When a neutral vacant Zr site (VZr) (site 2 of 4) in Hf4Zr4CN7 (space group Cm) (pure-element reservoirs, 48-atom supercell) is calculated with r2SCAN, the formation energy is 2.47 eV. We ran PET-OMAD-S (machine-learned potential) on a neutral vacant Ba site (VBa) (site 2 of 2) in Ba3ZrRu2O9 (space group P63/mmc) (pure-element reservoirs, 30-atom supercell) and found that its formation energy is 6.12 eV. We ran HSE06 on a neutral vacant Y site (VY) in MgY4Te5 (space group I4/m) (pure-element reservoirs, 30-atom supercell) (remark: doubtful: it includes the strain energy of another functional's geometry) and found that its formation energy is 0.26 eV. When neutral Mo on the Al site (Mo(Al)) (14-fold site) in V2Mo2Al3 (space group R-3m) (pure-element reservoirs, 28-atom supercell) is calculated with r2SCAN, the formation energy is 0.59 eV. We ran MS0 on a neutral vacant Te site (VTe) (6-fold site) in PdSnTe4 (space group P2/m) (pure-element reservoirs, 24-atom supercell) (remark: doubtful: it includes the strain energy of another functional's geometry) and found that its formation energy is 1.02 eV. When a neutral vacant Li site (VLi) in LiSrP (space group P4/nmm) (pure-element reservoirs, 24-atom supercell) is calculated with MS-PBEl, the formation energy is 1.89 eV. When a neutral vacant Hf site (VHf) in ScHfN2 (space group R-3m) (pure-element reservoirs, 28-atom supercell) is calculated with AM05 (remark: doubtful: it includes the strain energy of another functional's geometry), the formation energy is 4.16 eV. When a neutral vacant Sc site (VSc) in Sc3O (space group P6322) (O-rich limit, 24-atom supercell) is calculated with PBEsol, the formation energy is 0.13 eV. When a neutral vacant Se site (VSe) (site 3 of 6) in Ag3In2GaSe6 (space group C2) (pure-element reservoirs, 24-atom supercell) is calculated with SevenNet-0 (machine-learned potential), the formation energy is 2.06 eV. We ran LDA on a neutral Cu interstitial (Cu(i)) in HfSn3O8 (space group P2) (pure-element reservoirs, 24-atom supercell) (remark: doubtful: it includes the strain energy of another functional's geometry) and found that its formation energy is 3.31 eV. When a neutral O vacancy (site 4 of 10) in Mg2HfTi3O10 (space group Cm) (48-atom cell, from the pure elements) is calculated with PBEsol, the formation energy is 5.92 eV. We ran MACE-MPA-0 (machine-learned potential) on a neutral vacant Au site (VAu) in AuAg7 (space group Fm-3m) (Au-rich limit, 32-atom supercell) and found that its formation energy is 1.02 eV. When a neutral vacant In site (VIn) (site 3 of 6) in In6Ga2N5As3 (space group P3m1) (pure-element reservoirs, 48-atom supercell) is calculated with BEEF-vdW (remark: doubtful: it includes the strain energy of another functional's geometry), the formation energy is 4.32 eV. When a neutral vacant Si site (VSi) (site 2 of 2) in LuSi2TaO8 (space group I-4m2) (pure-element reservoirs, 36-atom supercell) is calculated with HSE06, the formation energy is 11.80 eV. We ran PET-OMAD-S (machine-learned potential) on a neutral S-on-Se antisite in Cd2SSe (space group Pmmn) (32-atom cell, from the pure elements) and found that its formation energy is -0.13 eV. When neutral As on the Al site (AsAl) (next to 4 P) in GaAl3P3As (space group Amm2) (pure-element reservoirs, 32-atom supercell) is calculated with LDA (remark: doubtful: it includes the strain energy of another functional's geometry), the formation energy is 2.58 eV. We ran vdW-DF-cx on neutral Se on the Te site (SeTe) (site 2 of 3) in HgZn5Se3Te3 (space group Cm) (pure-element reservoirs, 36-atom supercell) (remark: doubtful: it includes the strain energy of another functional's geometry) and found that its formation energy is -0.55 eV. When a neutral vacant Ir site (VIr) in HfIrGe (space group P63mc) (pure-element reservoirs, 36-atom supercell) is calculated with HSE06 (remark: doubtful: it includes the strain energy of another functional's geometry), the formation energy is 2.12 eV. When a neutral vacant Al site (VAl) (site 1 of 4) in Mg3LaAl8 (space group P3) (pure-element reservoirs, 36-atom supercell) is calculated with PET-OMAD-S (machine-learned potential), the formation energy is 0.66 eV. When neutral Cu on the Y site (CuY) in Y2Ni3Cu (space group P63/mmc) (pure-element reservoirs, 36-atom supercell) is calculated with LDA (remark: doubtful: it includes the strain energy of another functional's geometry), the formation energy is 1.08 eV. We ran HSE06 on a neutral vacant W site (VW) (site 3 of 3) in Ta5NbW3Ru3 (space group Pm) (pure-element reservoirs, 24-atom supercell) (remark: doubtful: it includes the strain energy of another functional's geometry) and found that its formation energy is 2.82 eV. When a neutral Te vacancy (next to 1 Ge, 1 Sb and 2 Sc) in ScGeSbTe4 (space group P1) (28-atom cell, from the pure elements) is calculated with PBEsol, the formation energy is 1.52 eV. When a neutral vacant In site (VIn) (site 4 of 4) in In4Al4P3As5 (space group Cm) (pure-element reservoirs, 32-atom supercell) is calculated with PET-OMat-S (machine-learned potential), the formation energy is 3.48 eV. When a neutral vacant Rb site (VRb) in RbCl2 (space group I4/mmm) (Rb-rich limit, 30-atom supercell) is calculated with r2SCAN, the formation energy is 5.56 eV.